Relaxed structures from a DFT study of Sc on Ga's site at the threading screw (c-type) dislocation in GaN (P63mc)

They can include metastable forms and reference structures, such as a clean host or a free molecule. Learned potentials proposed many of the starting structures, and made any amorphous part.

The defect in the dipole's cell (Ga335N336Sc, charge +2, net moment 2 μB), relaxed in r2SCAN:
672
Lattice="17.5781 -19.2567 2.5678 20.6375 19.2567 -2.5087 0 0 10.3674" pbc="T T T"
N 15.379 13.304 -1.394
N 16.967 10.536 -1.342
N 23.313 10.562 -1.305
N 24.893 13.33 -1.291
N 20.139 10.553 -1.246
N 18.543 13.318 -1.19
N 21.719 13.325 -1.161
N 23.288 16.094 -0.987
Ga 13.754 8.701 -0.919
Ga 26.521 8.732 -0.886
N 20.11 16.087 -0.945
Ga 15.348 11.452 -0.803
Ga 15.353 5.954 -0.661
Ga 24.924 5.989 -0.677
Ga 16.946 8.704 -0.687
Ga 23.33 8.727 -0.669
Ga 24.923 11.476 -0.732
Ga 20.138 8.717 -0.601
Ga 18.537 11.46 -0.621
Ga 21.73 11.47 -0.598
Ga 16.932 14.211 -0.573
Ga 18.547 5.964 -0.513
Ga 21.736 5.978 -0.515
Ga 20.125 14.213 -0.46
Ga 23.317 14.221 -0.508
Ga 16.962 3.216 -0.332
Ga 20.149 3.225 -0.284
Ga 23.329 3.244 -0.348
N 4.248 3.239 -0.241
Ga 18.515 16.959 -0.237
Ga 21.699 16.965 -0.22
Ga 12.198 0.484 0.023
Ga 15.387 0.472 -0.014
Ga 18.572 0.471 -0.003
Ga 21.746 0.483 0.006
Ga 24.895 0.517 -0.025
N 32.85 3.237 0.019
N 7.491 3.226 0.073
N 9.239 0.418 0.221
Ga 2.63 2.288 0.241
Ga 23.383 -2.266 0.377
Ga 5.818 2.287 0.372
Ga 34.475 2.274 0.399
N 28.263 -3.16 0.485
Ga 13.822 -2.281 0.469
N 9.052 5.946 0.509
N 31.234 5.971 0.489
Ga 26.571 -2.25 0.621
Sc 31.268 2.062 0.685
N 29.602 3.224 0.687
N 10.62 8.702 0.695
N 29.657 8.734 0.738
Ga 24.979 -5.02 0.78
N 8.941 -3.144 0.778
N 10.735 3.213 0.833
N 7.427 -5.923 0.918
Ga 12.242 -5.026 0.898
Ga 10.631 -2.266 0.935
Ga 9.041 2.395 0.89
Ga 7.391 5.036 0.881
Ga 32.881 5.025 0.861
N 28.065 5.974 0.939
N 12.223 5.945 0.973
N 13.794 8.697 1.036
Ga 10.65 -7.77 1.139
Ga 26.567 -7.786 1.079
N 31.381 -3.161 1.146
N 26.485 8.735 1.069
N 15.391 11.442 1.15
Ga 28.153 -5.005 1.185
Ga 8.985 7.781 1.152
N 24.898 11.497 1.222
N 5.81 -3.164 1.321
N 26.504 3.171 1.344
Ga 29.713 5.038 1.333
N 15.375 5.92 1.295
N 24.907 5.954 1.278
N 16.966 8.688 1.267
N 23.316 8.721 1.285
N 18.554 11.465 1.332
Ga 29.74 -7.793 1.443
Ga 9.06 -4.992 1.36
N 13.801 3.137 1.438
Ga 10.584 5.036 1.401
N 18.555 5.933 1.441
N 21.734 5.946 1.439
N 20.141 8.706 1.352
N 21.726 11.481 1.355
N 16.975 14.227 1.379
N 23.307 14.253 1.447
Ga 7.476 -7.771 1.498
N 34.51 -3.158 1.52
Ga 12.166 7.79 1.536
Ga 28.114 7.813 1.55
N 20.136 14.239 1.493
Ga 29.757 -2.201 1.552
N 16.975 3.165 1.625
N 23.339 3.181 1.608
Ga 13.758 10.535 1.643
Ga 31.329 -5.039 1.683
N 7.162 -0.376 1.683
N 28.316 0.374 1.673
N 20.158 3.178 1.672
Ga 26.52 10.568 1.716
N 18.545 16.997 1.716
N 21.711 17.003 1.734
Ga 5.872 -5.035 1.786
N 4.162 -0.391 1.819
Ga 26.533 5.063 1.82
Ga 15.351 7.784 1.836
Ga 24.931 7.812 1.847
Ga 15.37 13.254 1.837
Ga 7.389 -2.261 1.899
N 1.017 -0.408 1.86
N 36.055 -0.406 1.928
N 32.837 -0.322 1.876
N 15.408 0.396 1.941
N 24.989 0.41 1.937
Ga 28.142 2.324 1.868
Ga 13.757 5.032 1.867
Ga 16.953 10.526 1.888
Ga 23.332 10.559 1.925
Ga 24.924 13.315 1.937
N 29.613 -0.238 2.011
N 12.235 0.291 1.97
N 18.589 0.418 1.953
N 21.779 0.424 1.962
Ga 18.547 7.791 1.992
Ga 21.74 7.804 1.997
Ga 20.141 10.546 1.984
Ga 18.543 13.285 2.038
Ga 12.231 2.228 2.059
Ga 16.955 5.043 2.092
Ga 23.34 5.06 2.081
Ga 21.731 13.301 2.068
Ga 4.241 -2.283 2.195
Ga 32.9 -2.276 2.153
N 2.618 2.35 2.197
Ga 20.148 5.051 2.157
Ga 23.317 16.054 2.24
N 15.41 -16.032 2.316
N 18.613 -16.024 2.258
N 17.015 -2.335 2.269
N 20.209 -2.326 2.253
N 23.414 -2.325 2.335
Ga 8.8 0.346 2.317
Ga 15.387 2.29 2.312
Ga 24.941 2.314 2.278
N 5.804 2.372 2.321
Ga 20.126 16.04 2.283
N 13.833 -2.36 2.42
Ga 18.568 2.3 2.39
Ga 21.753 2.309 2.389
N 34.429 2.353 2.365
N 17.003 -13.289 2.507
N 20.213 -13.286 2.514
N 18.613 -5.07 2.477
N 21.812 -5.064 2.527
N 18.609 -10.548 2.605
N 17.011 -7.81 2.625
N 20.213 -7.807 2.612
N 15.417 -5.078 2.575
N 26.646 -2.345 2.595
Ga 2.595 0.461 2.598
Ga 5.712 0.469 2.603
N 13.796 -13.28 2.663
N 23.427 -13.293 2.695
N 15.406 -10.548 2.684
N 21.817 -10.548 2.683
N 25.009 -5.053 2.734
Ga 13.846 -0.462 2.741
Ga 17.007 -0.453 2.691
Ga 20.183 -0.446 2.694
Ga 23.368 -0.436 2.72
Ga 34.483 0.455 2.697
Ga 37.651 0.455 2.674
Ga 17.022 -16.976 2.812
N 13.813 -7.813 2.79
N 23.414 -7.803 2.752
N 12.231 -5.09 2.849
Ga 26.56 -0.442 2.752
N 31.181 2.441 2.775
N 7.423 5.055 2.835
N 32.846 5.089 2.822
N 25.016 -10.554 2.917
N 12.201 -10.534 2.912
N 10.681 -2.423 2.891
Ga 31.397 0.561 2.858
N 8.963 2.262 2.854
N 26.601 -7.803 3.034
Ga 18.616 -3.202 2.969
Ga 21.799 -3.192 3.007
Ga 4.197 3.212 2.986
Ga 15.42 -14.223 3.133
Ga 18.607 -14.22 3.065
N 10.609 -7.77 3.095
N 28.199 -5.069 3.142
Ga 15.446 -3.21 3.055
Ga 10.716 -0.541 3.092
N 9.031 7.765 3.109
Ga 21.791 -14.219 3.154
Ga 17.017 -11.469 3.238
Ga 20.201 -11.465 3.241
Ga 17.028 -5.96 3.197
Ga 20.207 -5.953 3.176
Ga 24.991 -3.175 3.183
Ga 15.432 -8.717 3.339
Ga 18.614 -8.712 3.253
Ga 21.796 -8.708 3.32
Ga 23.387 -5.946 3.306
N 9.009 -4.995 3.32
Ga 7.372 3.18 3.283
Ga 32.865 3.225 3.265
N 29.63 5.035 3.294
Ga 13.832 -11.462 3.391
Ga 23.383 -11.468 3.404
N 29.786 -7.801 3.399
Ga 13.855 -5.974 3.375
Ga 12.308 -3.246 3.352
N 10.628 4.974 3.36
Ga 24.972 -8.714 3.536
N 7.432 -7.754 3.455
N 29.917 -2.481 3.483
N 12.205 7.754 3.494
N 28.068 7.8 3.506
Ga 12.241 -8.702 3.569
Ga 26.552 -5.959 3.601
N 31.414 -5.083 3.631
N 13.791 10.528 3.599
Ga 10.653 -11.46 3.686
Ga 10.656 -5.937 3.721
N 5.843 -4.982 3.744
Ga 28.181 -3.249 3.703
Ga 8.977 5.929 3.732
Ga 31.288 5.957 3.711
N 26.487 10.567 3.671
N 27.973 2.254 3.814
N 13.797 4.989 3.824
N 26.465 5.04 3.774
N 15.379 7.764 3.791
N 24.898 7.802 3.801
N 16.967 10.535 3.841
N 15.377 13.301 3.789
Ga 9.063 -8.693 3.901
Ga 28.15 -8.716 3.867
N 7.429 -2.181 3.857
Ga 29.657 3.217 3.925
N 18.555 7.779 3.945
Ga 10.572 8.698 3.922
N 20.14 10.551 3.937
N 23.313 10.563 3.879
N 24.894 13.33 3.893
Ga 29.749 -5.975 4.03
Ga 9.075 -3.18 3.977
N 12.24 2.181 4.004
Ga 10.566 3.149 4.004
N 16.969 5.012 4.046
N 23.309 5.038 4.033
N 21.728 7.794 3.95
Ga 29.702 8.725 3.966
N 18.546 13.311 3.992
N 21.72 13.324 4.022
Ga 7.474 -5.935 4.146
N 32.984 -2.26 4.098
Ga 29.706 -0.717 4.136
N 20.143 5.027 4.11
N 4.253 -2.235 4.15
N 24.877 2.28 4.228
Ga 12.159 5.938 4.2
Ga 28.106 5.979 4.164
N 20.112 16.084 4.238
N 23.29 16.094 4.197
N 15.385 2.249 4.266
N 18.561 2.265 4.344
N 21.73 2.275 4.342
Ga 13.753 8.699 4.264
Ga 26.52 8.732 4.297
Ga 31.391 -3.307 4.394
Ga 15.347 11.449 4.38
Ga 5.886 -3.186 4.544
N 5.867 0.522 4.54
Ga 15.35 5.953 4.522
Ga 24.921 5.989 4.507
Ga 16.945 8.703 4.496
Ga 23.329 8.728 4.515
Ga 24.923 11.476 4.451
N 16.977 -0.489 4.646
N 20.157 -0.482 4.647
N 2.648 0.499 4.551
N 37.671 0.492 4.628
Ga 26.502 3.258 4.569
Ga 20.137 8.717 4.583
Ga 18.538 11.457 4.562
Ga 21.731 11.469 4.585
Ga 16.936 14.2 4.608
Ga 34.526 -3.235 4.741
N 13.777 -0.505 4.699
N 23.311 -0.48 4.672
N 26.392 -0.479 4.705
N 34.491 0.485 4.652
Ga 13.754 3.208 4.657
Ga 18.545 5.965 4.67
Ga 21.734 5.979 4.668
Ga 20.126 14.21 4.724
Ga 23.318 14.22 4.676
N 17.001 -16.916 4.769
N 31.291 0.371 4.761
Ga 23.322 3.246 4.835
N 18.599 -3.226 4.925
Ga 7.508 -0.438 4.913
Ga 27.992 0.521 4.906
N 4.254 3.234 4.944
Ga 16.958 3.216 4.851
Ga 20.145 3.227 4.9
Ga 18.515 16.953 4.945
N 18.604 -14.176 5.019
N 15.393 -3.23 5.012
N 21.803 -3.224 4.963
Ga 4.254 -0.456 5.049
Ga 21.7 16.963 4.963
N 15.404 -14.178 5.088
N 21.802 -14.17 5.107
N 20.211 -5.965 5.13
N 25.01 -3.222 5.142
Ga 1.055 -0.463 5.088
Ga 32.918 -0.524 5.111
N 10.497 -0.429 5.081
N 17.006 -11.442 5.192
N 20.209 -11.44 5.194
N 18.61 -8.703 5.206
N 17.005 -5.965 5.151
Ga 36.088 -0.475 5.154
Ga 12.212 0.477 5.184
Ga 15.39 0.471 5.165
Ga 18.568 0.472 5.18
Ga 21.733 0.484 5.189
Ga 24.867 0.518 5.167
N 32.821 3.219 5.229
N 13.805 -11.438 5.346
N 15.405 -8.703 5.293
N 21.814 -8.707 5.274
N 13.797 -5.963 5.332
N 23.417 -5.966 5.262
N 12.178 -3.215 5.314
N 7.498 3.223 5.258
N 23.411 -11.453 5.358
Ga 2.633 2.287 5.425
Ga 15.415 -16.053 5.544
Ga 18.6 -16.049 5.487
N 12.199 -8.698 5.525
N 25.014 -8.721 5.492
Ga 17.009 -2.283 5.498
Ga 20.192 -2.279 5.481
N 9.304 0.321 5.466
N 10.606 -11.457 5.644
N 26.613 -5.965 5.56
Ga 23.374 -2.266 5.559
Ga 5.827 2.281 5.552
Ga 34.471 2.263 5.588
Ga 17.013 -13.3 5.736
Ga 20.193 -13.295 5.743
N 10.591 -5.934 5.681
Ga 18.61 -5.035 5.707
N 28.231 -3.187 5.661
Ga 13.832 -2.283 5.652
N 9.05 5.948 5.692
N 31.231 5.97 5.67
Ga 18.608 -10.543 5.836
N 28.197 -8.73 5.824
Ga 20.203 -7.788 5.843
Ga 15.427 -5.038 5.805
Ga 21.794 -5.031 5.757
Ga 26.547 -2.251 5.792
Ga 13.836 -13.292 5.888
Ga 23.374 -13.303 5.923
Ga 15.426 -10.543 5.915
Ga 21.792 -10.544 5.913
N 9.019 -8.696 5.858
Ga 17.019 -7.79 5.856
Ga 31.274 2.273 5.892
N 29.593 3.208 5.877
N 10.619 8.7 5.879
N 29.657 8.735 5.922
Ga 13.835 -7.791 6.021
Ga 23.387 -7.789 5.981
N 29.788 -5.957 5.987
Ga 24.972 -5.026 5.963
N 8.956 -3.149 5.958
N 10.731 3.214 6.003
Ga 24.976 -10.556 6.144
Ga 12.24 -10.54 6.14
N 7.429 -5.923 6.103
Ga 12.248 -5.033 6.081
Ga 10.651 -2.27 6.089
Ga 9.048 2.398 6.066
Ga 7.392 5.035 6.065
Ga 32.878 5.036 6.052
N 28.066 5.968 6.12
N 12.222 5.944 6.157
N 13.794 8.695 6.22
Ga 10.651 -7.771 6.322
Ga 26.562 -7.792 6.261
N 31.365 -3.164 6.329
Ga 8.983 7.781 6.335
N 26.487 8.734 6.252
N 15.391 11.437 6.333
Ga 28.139 -5.024 6.365
N 24.9 11.499 6.406
Ga 9.064 -4.992 6.543
N 5.813 -3.163 6.503
N 26.501 3.174 6.529
Ga 29.714 5.04 6.512
N 15.376 5.922 6.478
N 24.907 5.956 6.462
N 16.967 8.686 6.45
N 20.141 8.706 6.536
N 23.316 8.722 6.469
N 18.556 11.461 6.515
N 21.726 11.481 6.538
Ga 29.738 -7.797 6.626
N 13.801 3.143 6.617
Ga 10.582 5.036 6.579
N 18.555 5.933 6.625
N 21.733 5.947 6.622
N 16.979 14.213 6.562
N 23.307 14.254 6.63
Ga 7.476 -7.771 6.681
N 34.517 -3.177 6.697
Ga 29.693 -2.25 6.702
Ga 12.165 7.789 6.719
Ga 28.115 7.81 6.732
N 20.137 14.237 6.677
N 16.974 3.167 6.808
N 23.335 3.184 6.792
Ga 13.757 10.532 6.827
Ga 31.323 -5.046 6.862
N 7.174 -0.377 6.875
N 28.2 0.375 6.889
N 20.156 3.179 6.856
Ga 26.522 10.569 6.899
N 18.54 16.991 6.899
N 21.708 17.002 6.917
Ga 5.873 -5.035 6.97
N 1.022 -0.41 7.043
N 4.166 -0.393 6.998
Ga 28.138 2.315 7.026
Ga 26.531 5.062 7
Ga 15.351 7.784 7.02
Ga 24.931 7.813 7.031
Ga 15.371 13.247 7.02
Ga 7.397 -2.274 7.078
N 32.891 -0.397 7.067
N 36.065 -0.413 7.113
N 12.243 0.32 7.148
N 15.407 0.401 7.123
N 18.585 0.419 7.137
N 21.769 0.426 7.147
N 24.959 0.419 7.13
Ga 13.758 5.036 7.051
Ga 16.954 10.524 7.072
Ga 23.333 10.56 7.109
Ga 24.925 13.318 7.121
Ga 12.226 2.254 7.235
Ga 18.548 7.79 7.176
Ga 21.74 7.805 7.181
Ga 20.142 10.544 7.169
Ga 18.546 13.279 7.222
Ga 32.905 -2.318 7.337
N 29.444 -0.301 7.26
Ga 16.955 5.044 7.276
Ga 20.148 5.052 7.341
Ga 23.338 5.062 7.264
Ga 21.732 13.301 7.252
N 18.613 -16.024 7.442
Ga 4.242 -2.284 7.379
N 20.205 -2.325 7.437
N 2.624 2.349 7.38
Ga 23.315 16.055 7.424
N 15.399 -16.028 7.501
N 17.011 -2.333 7.453
N 23.406 -2.323 7.518
Ga 8.78 0.361 7.496
Ga 15.386 2.294 7.495
Ga 24.937 2.32 7.46
N 34.454 2.336 7.546
N 5.812 2.371 7.501
Ga 20.124 16.04 7.466
N 13.828 -2.348 7.606
Ga 18.566 2.301 7.574
Ga 21.751 2.31 7.572
N 17.002 -13.288 7.691
N 20.214 -13.287 7.698
N 18.61 -5.069 7.661
N 21.809 -5.064 7.711
N 13.793 -13.286 7.846
N 18.609 -10.549 7.789
N 17.009 -7.81 7.809
N 20.212 -7.808 7.796
N 15.413 -5.074 7.759
N 26.632 -2.339 7.772
Ga 2.597 0.46 7.782
Ga 5.704 0.47 7.787
Ga 31.359 0.493 7.839
N 23.427 -13.295 7.881
N 15.403 -10.547 7.869
N 21.816 -10.549 7.868
N 23.412 -7.803 7.936
N 25.005 -5.053 7.919
Ga 13.854 -0.452 7.929
Ga 17.005 -0.451 7.876
Ga 20.178 -0.445 7.878
Ga 23.356 -0.434 7.904
Ga 26.541 -0.429 7.903
Ga 34.487 0.438 7.887
Ga 37.655 0.452 7.857
N 31.25 2.385 7.901
Ga 17.019 -16.973 7.993
N 13.809 -7.807 7.975
N 12.222 -5.072 8.035
N 8.98 2.229 8.035
N 7.433 5.04 8.019
N 32.848 5.083 8.002
N 25.014 -10.556 8.1
N 12.2 -10.533 8.096
N 10.665 -2.36 8.059
Ga 18.608 -14.22 8.249
N 26.597 -7.808 8.217
Ga 15.441 -3.207 8.241
Ga 18.612 -3.201 8.153
Ga 21.795 -3.193 8.19
Ga 4.202 3.211 8.17
Ga 15.42 -14.223 8.318
Ga 21.792 -14.222 8.337
N 10.608 -7.764 8.28
N 28.187 -5.085 8.323
Ga 10.806 -0.497 8.265
N 9.032 7.763 8.293
Ga 17.016 -11.468 8.423
Ga 20.201 -11.466 8.425
Ga 18.612 -8.712 8.437
Ga 17.025 -5.959 8.38
Ga 20.205 -5.953 8.36
Ga 24.986 -3.173 8.364
Ga 32.905 3.211 8.437
Ga 15.429 -8.714 8.523
Ga 21.794 -8.709 8.504
Ga 23.384 -5.946 8.489
N 9.01 -4.976 8.505
Ga 12.294 -3.225 8.528
Ga 7.375 3.166 8.477
N 10.631 4.973 8.542
N 29.638 5.045 8.471
Ga 13.83 -11.463 8.575
Ga 23.382 -11.47 8.588
N 29.783 -7.806 8.583
N 7.434 -7.749 8.639
Ga 13.849 -5.966 8.56
N 29.893 -2.544 8.642
Ga 24.969 -8.717 8.72
N 12.206 7.755 8.677
N 28.07 7.8 8.688
Ga 12.239 -8.7 8.752
Ga 26.543 -5.967 8.787
N 31.411 -5.101 8.811
N 13.792 10.53 8.783
Ga 10.652 -11.458 8.87
Ga 10.652 -5.931 8.907
N 5.844 -4.975 8.928
Ga 28.15 -3.27 8.887
Ga 8.98 5.927 8.918
Ga 31.298 5.958 8.9
N 26.487 10.567 8.854
N 7.424 -2.158 9.038
N 27.996 2.262 8.99
N 13.801 4.99 9.008
N 26.473 5.039 8.957
N 15.38 7.766 8.975
N 24.9 7.801 8.985
Ga 9.063 -8.691 9.085
Ga 28.147 -8.718 9.051
Ga 29.66 3.245 9.091
N 18.556 7.779 9.129
N 21.728 7.794 9.134
Ga 10.573 8.7 9.107
Ga 29.704 8.725 9.15
Ga 29.744 -5.982 9.214
Ga 9.064 -3.16 9.171
Ga 29.71 -0.791 9.249
N 12.254 2.189 9.183
Ga 10.608 3.168 9.229
N 16.971 5.012 9.23
N 23.312 5.037 9.217
Ga 7.475 -5.928 9.33
N 32.986 -2.314 9.28
N 4.25 -2.232 9.335
N 20.145 5.026 9.294
N 15.389 2.249 9.449
N 24.89 2.282 9.412
Ga 12.164 5.942 9.385
Ga 28.109 5.985 9.354
N 18.565 2.265 9.527
N 21.737 2.273 9.526
Ga 31.383 -3.332 9.58
Ga 5.886 -3.177 9.731
N 31.241 0.219 9.748
N 2.636 0.5 9.735
N 5.836 0.536 9.717
N 16.976 -0.488 9.83
N 20.165 -0.481 9.833
N 34.457 0.469 9.843
N 37.658 0.489 9.812
Ga 13.762 3.21 9.845
Ga 26.507 3.265 9.757
N 17.01 -16.919 9.95
Ga 34.531 -3.253 9.929
N 13.763 -0.498 9.884
N 23.335 -0.478 9.858
N 26.461 -0.461 9.875
N 18.6 -3.224 10.108
N 21.809 -3.221 10.147
Ga 7.473 -0.405 10.117
Ga 28.001 0.598 10.088
N 18.606 -14.176 10.203
N 15.388 -3.226 10.196
Ga 32.88 -0.573 10.247
Ga 4.242 -0.453 10.236
N 10.427 -0.351 10.222
N 15.405 -14.181 10.273
N 21.806 -14.172 10.291
N 17.004 -5.963 10.334
N 20.213 -5.963 10.314
N 25.028 -3.21 10.327
Ga 1.046 -0.464 10.272
Ga 36.072 -0.479 10.337
N 17.007 -11.442 10.376
N 20.211 -11.44 10.378
N 18.61 -8.703 10.39
N 23.422 -5.962 10.446
N 23.415 -11.457 10.542
N 13.805 -11.439 10.529
N 15.404 -8.701 10.476
N 21.817 -8.707 10.458
N 13.793 -5.956 10.515
N 12.156 -3.197 10.49
Ga 15.428 -16.058 10.726
Ga 18.605 -16.05 10.67
N 12.198 -8.697 10.708
N 25.017 -8.719 10.677
N 26.622 -5.955 10.747
Ga 17.008 -2.283 10.682
Ga 20.195 -2.279 10.665
N 10.609 -11.457 10.827
Ga 17.014 -13.3 10.92
Ga 20.196 -13.295 10.927
N 10.587 -5.931 10.865
Ga 18.611 -5.034 10.891
Ga 21.797 -5.03 10.941
Ga 18.609 -10.543 11.02
N 9.019 -8.695 11.041
N 28.198 -8.728 11.008
Ga 17.019 -7.789 11.04
Ga 20.205 -7.788 11.026
Ga 15.426 -5.036 10.99
Ga 13.837 -13.295 11.075
Ga 23.38 -13.308 11.106
Ga 15.426 -10.543 11.098
Ga 21.795 -10.545 11.097
Ga 13.834 -7.788 11.204
Ga 23.389 -7.787 11.165
N 29.793 -5.952 11.171
Ga 24.978 -10.555 11.329
Ga 12.242 -10.539 11.323
